Simulation summary

intermetallic CaLaCuGa, (110) surface slab, about 10 Å thick, with strontium in place of the outermost calcium; r2SCAN; work function: 2.7 eV
Sr2CuO2ClI in I4mm, No. 107, (100)-oriented surface, 9.9 Å thick film; BEEF-vdW; work function: 4.7 eV
ZrPdIn2, (001) film, about 10 Å thick (on the ordered crystal's own axes); r2SCAN; work function: 4.2 eV
CuAlGe in F-43m, (110) surface, 4.1 Å film; TM (remark: doubtful); work function: 4.5 eV
intermetallic Hf4NiSn in P4/mcc, No. 124, (101)-oriented surface, 4.2 Å thick film; vdW-DF3-opt2; work function: 4.3 eV
intermetallic Fe2Co2Al7 in C2/m, No. 12, (010)-oriented surface, 11.1 Å thick film; MS1 (remark: doubtful); work function: 4.0 eV
intermetallic TaIrCo in P6_3/mmc, No. 194, (10-10)-oriented surface, 11.0 Å thick film; vdW-DF-cx; work function: 4.0 eV
intermetallic Pt5NiCu4 in P4/mmm, No. 123, (110)-oriented surface, 5.8 Å thick film; r2SCAN (remark: doubtful); work function: 5.3 eV
ScZrTe in P4/nmm, (100) surface, 12.2 Å film; mBEEF; work function: 3.5 eV
intermetallic RuRh2Ga3 in P4/mmm, No. 123, (101)-oriented surface, 8.5 Å thick film; HSE06; work function: 4.2 eV
CrPd8 in I4/mmm, (110) surface, 11.6 Å film; PBEsol (remark: not the ground state); work function: 5.1 eV
intermetallic Rh2In3, (0001) surface slab, ≈11-Å-thick layer; SCAN+rVV10; work function: 4.5 eV
titanium palladium silicide Ti2PdSi2 in P4/mbm, No. 127, (100)-oriented surface, 6.2 Å thick film; MS-B86bl; work function: 3.6 eV
hafnium cobalt silicide HfCoSi in Pnma, No. 62, (001)-oriented surface, 3.5 Å thick film; HISS; work function: 3.6 eV
RuPt5Pd4 in P4/mmm, (110) surface, 5.8 Å film; r2SCAN; work function: 5.3 eV
intermetallic V2W7 in P-3m1, No. 164, (10-10)-oriented surface, 7.6 Å thick film; HSE06; work function: 4.3 eV
intermetallic CaCoGa4 in Pmma, No. 51, (001)-oriented surface, 13.5 Å thick film; PBEsol; work function: 3.2 eV
intermetallic AuAl in Pnma, No. 62, (010)-oriented surface, 7.0 Å thick film; r2SCAN; work function: 4.3 eV
intermetallic Ti2FeIr in Fm-3m, No. 225, (110)-oriented surface, 6.4 Å thick film; r2SCAN+SOC (remark: doubtful); work function: 4.4 eV
intermetallic SrMgPd4Sn2 in R-3m, No. 166, (11-20)-oriented surface, 11.3 Å thick film; HSE12s; work function: 3.9 eV
hafnium zirconium nitride Hf5Zr2N2 in C2/m, No. 12, (010)-oriented surface, 8.8 Å thick film; r2SCAN; work function: 3.5 eV
SnSi8C in Cm, (010) surface, 7.4 Å film; LDA; work function: 4.9 eV
B3P2As in P3m1, No. 156, (11-20)-oriented surface, 4.9 Å thick film; HSE06; work function: 6.1 eV
hafnium silicide Hf2Si, (100) surface slab, ≈10-Å-thick layer; WC; work function: 3.1 eV
B19 MoRh, (001)-oriented surface, 19.1 Å thick film; HSE06; work function: 4.8 eV
CuGaAl in P4/nmm, (100) surface, 10.2 Å film; r2SCAN+D3(BJ) (remark: doubtful); work function: 4.6 eV
ScAgZn2 in Fm-3m, (110) surface, 9.0 Å film; HSE12s; work function: 3.9 eV
UPS in P4/nmm, No. 129, (100)-oriented surface, 14.8 Å thick film; LDA+SOC (remark: doubtful); work function: 4.0 eV
intermetallic Ca2AgCu2 in C2/c, No. 15, (010)-oriented surface, 8.4 Å thick film; LDA; work function: 3.3 eV
zirconium titanium vanadium nitride ZrTi2V2N5 in I4/mmm, No. 139, (110)-oriented surface, 8.5 Å thick film; r2SCAN+SOC; work function: 2.8 eV
Cu7Zn2, (10-10) film, about 12 Å thick; HISS (remark: doubtful); work function: 4.6 eV
yttrium platinum silicide Y2Pt6Si in C2/m, No. 12, (100)-oriented surface, 9.3 Å thick film; r2SCAN+SOC; work function: 4.1 eV